Computed values

With PBE+D3(BJ), we obtain for ordered BeBr₀.₅Cl₁.₅ (space group Cm) an incompressibility of 11 GPa.

With DFT-PBE, we obtain for a free-standing 2D crystal of In₃Al₂GaSe₆ a direction-averaged hole mass mh (harmonic mean) of 2.716 m_e.

With HSE06@PBE, we obtain for a (112̄0)-oriented CdMgSTe surface (space group P3m1) (thickness t = 8.6 Å) a theoretical band-gap energy of 2.69 eV.

With DFT (LDA), we obtain for a neutral Sn-on-Zr antisite in ZrSnS4 (space group Pc) (24-atom cell, from the pure elements) (remark: doubtful: it includes the strain energy of another functional's geometry) a formation energy of 4.49 eV.

Calculations on ordered TiSi₀.₅Ge₀.₅ (space group Cmmm) with vdW-DF-C09 (remark: doubtful: it includes the strain energy of another functional's geometry) yield a heat of formation of -0.56 eV atom⁻¹.

Calculations on a substitutional fluorine impurity at the oxygen site (FO) (site 2 of 3) in Ta₂O₅ (space group Pmmn) (10% F doping) with DFT-PBE (remark: doubtful) yield a total spin magnetic moment of the cell of 0.096 μB and a largest on-site spin moment of 0.025 μB.

Calculations on a substitutional indium impurity at the aluminum site (InAl) (4-fold site) in Al₂NP (space group R3m) (1/14 substitution) with hybrid DFT (HSE06) yield a theoretical energy separation between the highest filled and lowest empty states of 0.050 eV.

Calculations on a (001)-oriented CrB-type CaSi surface (thickness t = 15.6 Å) with PET-MAD-S 1.6 (machine-learned potential) yield a γ_surf of 0.90 J/m^2.

Calculations on a free-standing 2D crystal of Hf₂Zr₂P₄I₃Cl with DFT-PBEsol (remark: doubtful) yield an IP of 5.48 eV.

Calculations on Ba₃SrF₄Cl₄ (space group I4mm) with DFT-PBE yield a direction-averaged hole mass mh (harmonic mean) of 1.850 m_e, a G_VRH of 17.67 GPa, a Hill Young's modulus EH of 46.37 GPa, a highest phonon frequency at q = 0 for the cell used in the calculation of 287.0 cm^-1, an excess enthalpy over a mechanical mixture of P4/nmm BaFCl and P4/nmm SrFCl of 8.018 meV atom⁻¹ and a Poisson's ratio (Hill) of 0.312.

With hybrid DFT (HSE06), we obtain for a substitutional cadmium impurity at the arsenic site (CdAs) in a sheet of AsI₃ (1/8 substitution) an electron affinity χ of 6.47 eV.

With DFT (LDA), we obtain for a (110)-oriented Sc₃InAlN₅ surface (space group I4mm) (thickness t = 6.7 Å) (remark: doubtful: it includes the strain energy of another functional's geometry) a γ_surf of 1.26 J/m^2.